DFT results

formula; system; functional; remark; result
0.25 ML O(hcp)/Ru(0001)-(2×2); "C atom (in CH3; bonded to 3 H, and to 3 Ru of the surface) of reacted AlHMe2 (split into CH4Al (on O and Ru) and CH3 (on Ru)), surface concentration Γ = 0.99 nm⁻²"; r2SCAN ΔSCF on r2SCAN+rVV10 geometries; "its lab check passed, but had no case like this; other products may be lower"; C 1s BE (vs. EF, one-point calibration to experiment) 283.88 eV
dehydrated amorphous SiO₂ surface exposing strained silicon atoms and bearing 1.4 free OH groups per square nanometer; "C atom (bonded to 2 H and 2 C; C-C 1.52 to 1.53 Å) of intact adsorbed BuOH, surface concentration Γ = 0.69 nm⁻²"; HSE06 ΔSCF on r2SCAN+rVV10 geometries; "its lab check passed, but had no case like this; one small patch, and a learned potential made the glass; the surface is metastable, as it has a lower form"; C 1s BE (vs. E_vac of the adsorbate-free surface, one-point calibration to experiment) 290.80 eV